GaSi3C3N(010) (Amm2) by r2SCAN meta-GGA → E_surf 3.20 J/m²